{"compound": "a-InZnO (In:Zn = 1:5)", "system": "O atom (neighbours Zn at 1.90 Å (which has 4 O), Zn at 1.93 Å (4 O), Zn at 2.05 Å (4 O), In at 2.30 Å (5 O); 2.5 Å from the defect) at interstitial H (charge 0; as H on metal; nearest metals Zn at 1.8 Å, In at 2.0 Å, Zn at 2.8 Å, Zn at 2.9 Å and Zn at 3.0 Å)", "method": "HSE06 on r2SCAN geometries", "remark": "a learned potential made the glass; the structure isn't a minimum in HSE06; this form is never the stable one in HSE06", "spin-up minus spin-down s-electron count in the atomic PAW sphere [electrons]": 0.004, "p component of the local spin magnetization in the PAW sphere [electrons]": 0.064}
{"compound": "hydroxylated monoclinic HfO2(-111) surface (2.3 terminal OH/nm², 2.3 bridging OH/nm²)", "system": "C atom (in C12H14Hf; bonded to 3 H and C; 2.4 Å above the adsorbate-free surface's top heavy atom) of the adsorbed product of the step O-H* + O-Hf(MeCp)2(OMe)* → (O)2Hf(MeCp)2* + MeOH (earlier: Hf(MeCp)2Me(OMe) binds at O-H and loses Me as CH4), coverage 0.76 per nm²", "method": "HSE06 ΔSCF on r2SCAN+rVV10 geometries", "remark": "its lab check passed, but had no case like this; the product may have lower forms", "C 1s core ionization energy (relative to the vacuum level of the surface with no adsorbate, calibrated using one experimental peak) [eV]": 290.20}
{"compound": "loss of H⁻ from AlH2(CF3) on gas-phase electron attachment to leave neutral AlH(CF3)", "method": "ωB97M-V//ωB97X-D3(BJ)", "remark": "not checked against measurements", "Eth (thermochemical, 0 K) [eV]": 2.87}
{"compound": "GeCl4/Ru(0001), clean surface", "system": "coverage 0.99 per nm², reacted: split into GeCl (on Ru) and 3 × Cl (on Ru), 3 Ge-Cl bonds opened", "method": "r2SCAN+rVV10", "remark": "this method missed its lab check", "ΔE_ads, reactive, from the gas phase (exothermic < 0) [eV]": -6.19}